When a Ni atom occupying a Cu lattice site in monoclinic LiCuHgHfO4 (space group P2/m, no. 10) is calculated with the study of a defect (r²SCAN, against HSE06's band edges), the defect formation energy at mid-gap under the most favorable growth conditions is 1.51 eV.

When pyrite-type CdSe2 (space group Pa-3, no. 205) is calculated with r²SCANh, the calculated energy gap is 1.57 eV.

We ran DD-r²SCANH with spin-orbit coupling on monoclinic SrMgTe2 (space group P2/m, no. 10) and found that its DD-r²SCANH Eg(min. direct) − Eg(fundamental) is 0.00 eV.

We ran learned potential, on a structure that it relaxed and DFT didn't on the (0001) surface of LiNi16Si24Te8 (space group R-3m) (slab: large) and found that its MLIP adsorption energy of H (MLIP-relaxed structure, no DFT relaxation) is 0.86 eV.

When the (10-11) facet of hexagonal Mo2Tc2C3 (space group P63/mmc, no. 194) is calculated with GGA-PBEsol, the surface energy γ is 3.39 J/m2.

When monoclinic LiSr3AlAs2Se2 (space group P2/m, no. 10) is calculated with r²SCAN+rVV10, the ρ is 4.29 g/cm³, the energy above the convex hull of competing phases is 7 meV/atom and the cohesive energy Ec is 4.16 eV atom⁻¹.

When trigonal U2CN2 (space group P-3m1, no. 164) is calculated with r²SCAN, the ρ is 12.32 g/cm³, the energy above the convex hull of competing phases is 97 meV/atom, the cohesive energy Ec is 6.74 eV atom⁻¹ and the density of states at the Fermi level is 1.08 per eV per atom.

We ran r²SCAN on trigonal Li3NdAs2 (space group P-3m1, no. 164) (remark: 4f moments left out) and found that its magnetic moment is 0.00 μ_B/atom.

When orthorhombic aluminum molybdate is calculated with HSE06, the magnetic moment is 0.00 μ_B/atom.

When Zn3Mn2Ta6O20 (space group P1) is calculated with r²SCAN+U, the bulk elastic modulus is 144 GPa.

When orthorhombic CdIn2Zr2S8 (space group Imm2, no. 44) is calculated with r²SCAN, the calculated minimum vertical gap between the valence and conduction bands is 1.60 eV.

We ran r²SCAN+rVV10 on tetragonal HgZn2BeTe4 (space group P-42m, no. 111) and found that its hydrogenic acceptor ionization energy EA is 28.7 meV, its acceptor Bohr radius is 20.5 angstrom and its static permittivity εs in the screened Coulomb potential of a point charge is 12.0.

We ran r²SCAN+rVV10 on CsPd5SnTe2 (space group P4/mmm) and found that its G-modulus is 21 GPa and its Young modulus is 55 GPa.

We ran HSE06 on triclinic W2Re3O2N8H5 (space group P1, no. 1) and found that its calculated minimum vertical gap between the valence and conduction bands is 1.51 eV.

We ran r²SCAN+rVV10 on tetragonal SrCa3Se2S2 (space group I4/mmm, no. 139) and found that its formation energy from the elements is -2.39 eV atom⁻¹.

When tetragonal BaMgSbF (space group P4/nmm, no. 129) is calculated with the study of doping limits (r²SCAN+rVV10, against HSE06's band edges), the p-type doping limit above the VBM is 0.01 eV, the upper limit of the Fermi level under n-type doping, measured down from the CBM is -0.23 eV and the larger of the doping-limit offsets EC − E_lim(n) and E_lim(p) − EV is 0.01 eV.

When the (010) facet of monoclinic La8CoNi3 (space group Pm, no. 6) is calculated with r²SCAN (remark: on the La4CoNi side of (010), C next to La, H to Co and La), the ΔE‡_diss from CH4(g) (r²SCAN) is 0.72 eV, the r2SCAN CH4* dissociation barrier is 0.86 eV, the CH4 dissociation TS energy (r2SCAN) is 0.72 eV and the r2SCAN final-state (FS) energy of CH4 split into neighbouring adsorbates is -1.17 eV.

When hexagonal AgAu6Sc7O14 (space group P63/m, no. 176) is calculated with the study of doping limits (r²SCAN, against HSE06's band edges), the upper limit of the Fermi level under n-type doping, measured down from the CBM is 1.94 eV and the p-type doping limit above the VBM is -1.33 eV.

When trigonal MgFeIr3Be (space group P3m1, no. 156) is calculated with r²SCAN, the G-modulus is 113 GPa and the Young modulus is 291 GPa.

When tetragonal Ba2Gd2W6Si6C3I (space group P4/mmm, no. 123) is calculated with r²SCAN, the cell volume per atom is 19.3 Å³/atom.

We ran HSEsol on monoclinic Li6TlPb8Cl24 (space group C2, no. 5) and found that its calculated energy gap including spin-orbit interaction is 2.65 eV, its ρ is 4.29 g/cm³ and its energy above the convex hull of competing phases is 63 meV/atom.

When the (10-10) facet of yuanjiangite (AuSn) (sites: 1) is calculated with RPA, on RPBE's structures, the adsorption energy ΔE_ads of S at the random-phase approximation (RPA) level is -0.27 eV.

When the (20-1) facet of monoclinic Pd5Tl3 (space group C2/c, no. 15) is calculated with r²SCAN, the surface energy γ is 1.03 J/m2.

We ran the study of a defect in HSE06 (with r²SCAN+rVV10's lattice and size correction) on a Sb atom occupying a Si lattice site in orthorhombic CdSiAsP (space group I212121, no. 24) and found that its HSE06 antimony donor ionization energy is 0.23 eV, its defect acceptor ionization energy EA − EV calculated with HSE06 is 1.76 eV and its HSE06-calculated depth ΔE of the deepest defect level from the closer of Ec and Ev is 0.23 eV.

When the (211) facet of tetragonal BeGa2SiAs4 (space group I-4, no. 82) is calculated with r²SCAN, the surface energy γ is 0.92 J/m2.

We ran an optimally tuned hybrid (PBE-based, with a spin-orbit correction) on Zn2GaSbN4 (space group Pmn21) and found that its offset of the lowest direct gap above the band gap, calculated with the optimally tuned hybrid is 0.00 eV.

When tetragonal Zn5OF4 (space group I41/amd, no. 141) is calculated with r²SCAN, the ρ is 3.69 g/cm³, the energy above the convex hull of competing phases is 249 meV/atom and the cohesive energy Ec is 3.00 eV atom⁻¹.

When beta-lead tellurite is calculated with HSE06, the calculated energy gap is 3.83 eV.

When orthorhombic MgNi2(BO3)2 (space group Pnnm, no. 58) is calculated with r²SCAN+U, the G-modulus is 83 GPa and the Young modulus is 212 GPa.

When tetragonal CsInO2 (space group I-42d, no. 122) is calculated with HSE06, the calculated energy gap is 3.37 eV.

When rhombohedral Cs2NaYH3F3 (space group R3m, no. 160) is calculated with r²SCAN, the magnetic moment is 0.00 μ_B/atom.

We ran r²SCAN+rVV10 on monoclinic BaHfN2 (space group P21/c, no. 14) and found that its G-modulus is 23 GPa and its Young modulus is 61 GPa.